compound  space group  case  method  remark  result
RhCl(PF3)2(a) + SiI3(a) → Rh(PF3)2(a) + SiClI3(a) step at the silicon-terminated (011) plane of the MnP-type phase of RhSi (indexed with b < a < c)  -  -  rev-vdW-DF2  a reactant or product has no intact minimum; further bonds break past the saddle  breaking Rh-Cl bond distance at the TS 2.76 Å; Cl–Si distance in the transition state, forming bond 2.61 Å; transition-state imaginary-mode wavenumber with immobile slab atoms, sign dropped 107 cm⁻¹; transition-state net Bader charge of the adsorbate -0.98 e
otherwise clean Si(001)-(2×1) surface  -  band of the bend of GeH bonded to Ge and two Si (2 modes per cell) at the reacting site before the step Cl* + H* → HCl(g) (at the two atoms of one dimer (Ge-Cl and Ge-H)), cell area 2.4 nm²  r²SCAN+rVV10  -  harmonic band position averaged over modes with intensities as weights 562 cm⁻¹; harmonic band position after H → D exchange 402 cm⁻¹
heavily phosphorus-doped 3C-SiC (F-43m, doping concentration 1.8×10²¹ cm⁻³, 3.7% Si-site substitution)  -  neutral dopants in a periodic supercell, undoped r2SCAN lattice parameters, without SOC  LAK on r²SCAN geometries  not checked against measurements  E$_{F}$ − E$_{CBM}$ 0.686 eV
low-density amorphous InGaZnO$_{4}$ (4.75 g/cm³)  -  O atom (bonded to 1 In and 2 Zn; 3.29 Å from the defect) at an O vacancy holding two H (charge 0; as two H on metals; the missing O was bonded to 2 In and 1 Ga; nearest metals Ga at 1.9 Å, In at 2.3 Å, In at 2.3 Å, In at 3.5 Å and Zn at 4.0 Å)  DFT-r2SCAN  not checked against measurements; a learned potential made the glass; with the core hole its sign may differ  initial-state chemical shift of the O 1s binding energy from its mean in the defect-free film -0.36 eV; O 1s BE shift (initial state only, same atom, defective minus pristine) -0.09 eV
RuO$_{4}$/a-SiO$_{2}$ (2.1 OSiMe3 nm⁻², 2.1 OH nm⁻²)  -  associative (non-dissociative) adsorption at 0.69 nm⁻²  r²SCAN+rVV10  distant slab atoms move, so it may depend on the cell's size; one small patch, and a learned potential made the glass; the surface is metastable, as it has a lower form; at best metastable, as a reacted form is lower in r2SCAN+rVV10  minimum nonbonded Ru(ads)···O(surf) distance 3.30 Å; largest-magnitude change in Ru-O bond length on adsorption (signed) 0.003 Å
the reaction W(CH3C(CH2)(CH3)N)((CH3)3CN)(N(CH3)2)2* → W((CH3)3CN)(N(CH3)2)2* + CH3C(CH2)(CH3)N* on W(110)  -  -  optB88-vdW//rev-vdW-DF2  the same calculation in rev-vdW-DF2 missed its lab check; no saddle, as the path falls straight to the products  barrier along the proposed path, relative to the adsorbed reactant 0.40 eV
the gas-phase dissociative electron attachment e⁻ + TiCl3(OSiMe3) → TiCl3⁻ + OSiMe3  -  -  PBE0-D3(BJ)//ωB97X-D3(BJ)  not checked against measurements  0 K thermochemical limit for the reaction 2.65 eV
gas-phase conversion of AlCl3 to Al(SiHCl2)Cl2 via silylation by SiH2Cl2 with release of HCl  -  -  transition-state theory with Eckart tunneling on r²SCAN-D4//ωB97X-D3(BJ)  not checked against measurements  log10 of the high-pressure-limit rate constant (cm³ molecule⁻¹ s⁻¹) at 100 °C -34.6; log10 of the high-pressure-limit rate constant (cm³ molecule⁻¹ s⁻¹) at 200 °C -30.3; log10 of the high-pressure-limit rate constant (cm³ molecule⁻¹ s⁻¹) at 300 °C -27.4; log10 of the high-pressure-limit rate constant (cm³ molecule⁻¹ s⁻¹) at 400 °C -25.4
vacant O site near the boundary between a nitrided SiO$_{2}$ film and the polar faces of the 4H polytype of SiC  -  3.0 Å inside amorphous SiO$_{2}$ from interface 1 between nitrided SiO$_{2}$ and the (0001) Si face of 4H-SiC, 2-fold Si-coordinated site  DFT-r2SCAN  one site in one model; a lower state of another sort isn't counted; the same calculation in HSE06 missed its lab check  +2/0 CTL referenced to the 4H-SiC VBM 0.46 eV
electron-impact fragmentation of Ti(SH)$_{2}$ gas into the positive ion Ti(SH)⁺ and the negative ion SH⁻  -  -  B2GP-PLYP-D3(BJ)//ωB97X-D3(BJ)  not checked against measurements  0 K thermochemical limit for the reaction 8.22 eV
gas-phase EI fragmentation TaCl$_{2}$ + e⁻ → [TaCl]⁺ + Cl + 2e⁻  -  -  ωB97M-V//ωB97X-D3(BJ)  not checked against measurements; a ground state's spin is unsure  0 K thermochemical limit for the reaction 12.53 eV
unsupported 10-cation-layer HfO$_{2}$ (111) slab cleaved from the monoclinic P21/c phase  -  before adsorption  r²SCAN+rVV10  the same calculation in HSE06 missed its lab check; the k-mesh can miss a band edge  ionisation potential from the bulk valence band maximum averaged over the two faces 7.39 eV
SiHCl adsorbed on Sc/Si-terminated ScSi(010) (axes c < a < b)  -  -  rev-vdW-DF2  some starts fell apart, so it may be short-lived  net Bader charge of the adsorbate -1.18 e; Δφ on adsorption at 1.16 nm² per adsorbate 1.29 eV; ω$_{max}$ of the adsorbate (harmonic) 1350 cm⁻¹
F on O's site in amorphous In-Ga-Zn oxide (In:Ga:Zn = 5:1:6)  -  charge -1, as a fluoride ion, with two electrons trapped near it, with F bonded to Zn at 2.03 Å, In at 2.13 Å, In at 2.26 Å  DFT-r2SCAN  a learned potential made the glass; in a larger cell the conduction band may take its electrons  harmonic frequency of the defect's highest localized mode with the host clamped 388 cm⁻¹; Bader charge on that F atom -0.79 e
YPdPb intermetallic  No. 189  at the r2SCAN equilibrium geometry  HSE06 + Boltzmann transport with a constant mean free path  the same calculation in r2SCAN missed its lab check; so anisotropic that a polycrystal's value can lie far from the mean  ordinary Hall effect (OHE) coefficient in a weak a-axis magnetic field at 295 K (negative for electrons) -0.258 ×10⁻¹⁰ m³/C; low-field ordinary R$_{H}$ (295 K, H ∥ c) 29.2 ×10⁻¹⁰ m³/C; ordinary ⟨R$_{H}$⟩ (295 K, B → 0, orientation average) 9.55 ×10⁻¹⁰ m³/C
the aqueous equilibrium [Cr(H2O)6]³⁺ + F⁻ ⇌ [CrF(H2O)5]²⁺ + H2O  -  -  r²SCAN-D4/SMD//B3LYP-D4 with 12 explicit outer waters  the same calculation in ωB97M-V/SMD missed its lab check; the method's mean absolute error on like measurements is 1.9 log units  log K for binding at 25 °C 4.4
bare TiN(100)  -  HfCl4 adsorbed, 1.16 nm² cell  transition-state theory on rev-vdW-DF2//r²SCAN+rVV10  not checked against measurements  Arrhenius E$_{des}$ for intact molecular desorption at 250 °C 3.08 eV; log10(k$_{des}$/s⁻¹) for molecular desorption at 150 °C -18.4; log10(k$_{des}$/s⁻¹) for molecular desorption at 250 °C -11.3; log10(k$_{des}$/s⁻¹) for molecular desorption at 350 °C -6.6; log10(k$_{des}$/s⁻¹) for molecular desorption at 450 °C -3.2
I-covered Pt(111) at a coverage of 1.2 I atoms/nm², starting from the clean surface  -  removal of one surface atom as Pt(g), 0.80 nm² surface cell  RPBE//r²SCAN+rVV10  not checked against measurements; an upper bound; r2SCAN+rVV10's magnetism here may be an artefact  ΔE$_{rem}$ (minimum over sites found, any ligands supplied by the surface) 5.57 eV
m-ZrO$_{2}$  -  native zirconium interstitial (Zr$_{\mathrm{i}}$), charge +3, spin 1/2, about C1 symmetry, nucleus: Zr with 7 O at 2.01 to 2.36 Å and 1 Zr at 2.57 Å, 2.57 Å from the atom with the most spin  PBEsol on HSE06 geometries  not checked against measurements  e²qQ/h (⁹¹Zr) 35.0 MHz
6-cation-layer rutile (P42/mnm) SnO$_{2}$(101) slab in vacuum  -  O → NH substitution, 1 per 27 Å² on each side  one-shot HSE06 on r²SCAN+rVV10 orbitals and geometries  not checked against measurements; sensitive to the arrangement of H; a one-shot gap may be too wide; the k-mesh can miss a band edge  mean of the top- and bottom-surface EAs 4.90 eV; theoretical band gap (counting any surface states) 1.96 eV
gas-phase DEA reaction SiOBr$_{2}$ + e⁻ → SiBr$_{2}$ + O⁻  -  -  B2GP-PLYP-D3(BJ)//ωB97X-D3(BJ)  not checked against measurements  0 K thermochemical limit for the reaction 4.08 eV
amorphous Si3N4 with 4.3 NH2 and 4.3 NH per nm²  -  WCl5 adsorbed on a full inhibitor layer of acetic acid (bound by AcOH + NH2* → C2H3O2* + NH3; 4.3 per nm²), 1.16 nm² cell  rev-vdW-DF2//r²SCAN+rVV10  not checked against measurements; one patch of a glass that a learned potential made; the slab has a lower form  ΔE$_{ads}$ for the molecularly adsorbed state (negative = stable) -0.90 eV
cubic In$_{2}$O$_{3}$ (Ia-3) doped with 1.9×10²¹ cm⁻³ Ge (6.25% of the In sites)  -  dopants: neutral and periodic, site neighbors: 6 O, lattice: undoped r2SCAN, site symmetry: -3, SOC: off  LAK on r²SCAN geometries  not checked against measurements; another form is close in energy, and other methods may prefer it  ΔE$_{VBM}$ (doped minus undoped, host cores aligned) -0.038 eV; remaining spectral weight at the top of the valence band 89 %; Ge contribution to the valence band maximum 0.2 %; CBM shift upon doping, with host-core alignment -0.184 eV; unfolded spectral weight of the conduction band minimum 96 %; fraction of the conduction band edge state on germanium 4.0 %
HCl* → Cl* + H* on Cl-precovered Rh(111) (4.0 Cl atoms/nm²)  -  surface cell area 1.01 nm²  harmonic transition-state theory on optB88-vdW//rev-vdW-DF2  the same calculation in rev-vdW-DF2 missed its lab check on clean surfaces' barriers; any barrier to entering the layer is left out; the saddle is mainly another motion than the bond's breaking  common logarithm of the reaction probability per surface collision from the gas phase at 300 °C, layer blocking not included 0.0
near-interface Ga dangling bond backed by three N, Al$_{2}$SiO$_{5}$ on GaN(0001)  -  GaN side, 0.8 Å from interface 1 (Ga-polar (0001) GaN/Al$_{2}$SiO$_{5}$), E$_{F}$ = 0 at the VBM of GaN, molecular H$_{2}$ reservoir  HISS  one site in one model; not checked against measurements  formation energy in charge state +1, referenced to the H-passivated site -2.42 eV; formation energy in charge state 0, referenced to the H-passivated site 0.99 eV; formation energy in charge state -1, referenced to the H-passivated site 5.11 eV
Ru(C$_{2}$H$_{5}$)F$_{4}$* dissociation to Ru(C$_{2}$H$_{4}$)F$_{4}$* + H* at the (0001) surface of ruthenium  -  -  harmonic transition-state theory on optB88-vdW//rev-vdW-DF2  the same calculation in rev-vdW-DF2 missed its lab check on barriers  log10 k$_{fwd}$ (s⁻¹) at 200 °C 5.0; log10 k$_{fwd}$ (s⁻¹) at 300 °C 6.3; log10 k$_{fwd}$ (s⁻¹) at 400 °C 7.2; log10 of the reverse rate coefficient in s⁻¹ per surface site at 300 °C, for unit coverages of the reacting species 2.9
hcp Ti  -  vacancy-mediated gold diffusion on the titanium sublattice, path: the lowest for long-range travel within one plane  DFT-PBEsol  a rival form or path lies close; this method missed its lab check  ΔP$_{min}$, lowest principal value of the transition-state elastic dipole tensor less the orientational average of the ground-state one (P > 0 for expansion) -3.9 eV; intermediate principal component of the activation elastic dipole, saddle point minus orientation-averaged ground state (positive if it expands the crystal) -1.6 eV; maximum eigenvalue of the elastic dipole difference P$_{saddle}$ − ⟨P$_{gs}$⟩, with ⟨ ⟩ the average over orientations (positive = expansive) 7.4 eV
corundum (Al$_{2}$O$_{3}$)  -  germanium–nitrogen complex (GeAl–NO), charge 0, atom: Al with 1 N at 1.85 Å and 5 O at 1.87 to 2.00 Å, 1.9 Å from the defect  DFT-r2SCAN  -  net Bader charge on Al in the ground state 2.51 e; Al Bader charge variation ΔQ with respect to the perfect lattice -0.01 e
excess Be atom in non-crystalline Al$_{2}$O$_{3}$  -  charge state +2, averaged over cells  DFT-r2SCAN  a learned potential made the glass  q$_{Bader}$(Be) at the migration saddle 1.76 e; total magnetic moment at the transition state of migration 0 Bohr magnetons; d$_{min}$(Be–X), X = any atom, migration saddle point 1.56 Å; E$_{strain}$(TS) of the amorphous host, migration 5.07 eV
cyclo-CH$_{2}$CH$_{2}$CH$_{2}$CH$_{2}$CH$_{2}$_ads at the Mo(110) surface  -  -  rev-vdW-DF2  -  maximum C-C bond length within the adsorbate 1.55 Å
gas-phase reaction CH3CH2SH + SiH(OSiH3)3 → H2 + Si(OSiH3)3(SCH2CH3)  -  second reactant: a molecular model of a hydride; surface modeled: silica  PBE0-D3(BJ)//ωB97X-D3(BJ)  not checked against measurements  enthalpy of the singlet transition state relative to the separated reactants at 298 K 163.2 kJ mol⁻¹
orthorhombic Hf0.5Zr0.5O2 between TiN(111) electrodes with 5.6 more O per nm²  -  added O atom (bonded to 4 Ti at 1.91 to 2.00 Å; 2.6 Å into the electrode from the electrode's outer plane that the polarization points towards) at interstitial O (2.6 Å into the electrode from the electrode's outer plane that the polarization points towards) in a stack  DFT-r2SCAN  one small model of the interface; the oxide has a head-to-head domain wall  ground-state net Bader charge on the oxygen atom -1.19 e